## hydroxylated monoclinic HfO₂ (1̄11) facet with 2.3 terminal OH and 2.3 μ-OH groups per nm², I atom (bonded to Ti, and to Hf of the surface; one of 3 alike) of intact adsorbed TiI4, 0.76 nm⁻² coverage
r2SCAN on r2SCAN+rVV10 geometries results
remark: a bond of the surface opens
Q_Bader of I (ground state): -0.49 e
Bader charge of I with the core hole (hole charge included): 0.09 e
Bader electrons gained by the adsorbate upon core-hole creation (overestimates the charge transfer): 0.21
initial-state ΔBE(I 3d5/2) range across like atoms (max − min): 0.18 eV

## bare (111)-oriented rhodium surface, I atom (bonded to 3 Rh of the surface) of reacted HI (split into I (on Rh) and H (on Rh)), 1.01 nm⁻² coverage
r2SCAN on r2SCAN+rVV10 geometries results
remark: other products may be lower
Q_Bader of I (ground state): -0.03 e
Bader charge of I with the core hole (hole charge included): 0.12 e
Bader electrons gained by the adsorbate upon core-hole creation (overestimates the charge transfer): 0.85

## fully NH-covered TiN(111), with NH on the N sites that continue the bulk lattice, I atom (no bond to the surface; accepting 3 H bonds from N; one of 2 alike) of reacted SiH2I2 (split into SiH2 (on N) and 2 × I (with no bond to the surface)), 1.08 nm⁻² coverage
r2SCAN on r2SCAN+rVV10 geometries results
remark: an idealized termination; other products may be lower
Q_Bader of I (ground state): -0.57 e

## bare W(110), I atom (in I3Ti; bonded to Ti, and to 3 W of the surface; one of 2 alike) of reacted TiI4 (split into I3Ti (on W) and I (on W)), coverage 0.88 per nm²
r2SCAN on r2SCAN+rVV10 geometries results
remark: other products may be lower
Q_Bader of I (ground state): -0.48 e
Bader charge of I with the core hole (hole charge included): -0.12 e
Bader electrons gained by the adsorbate upon core-hole creation (overestimates the charge transfer): 0.75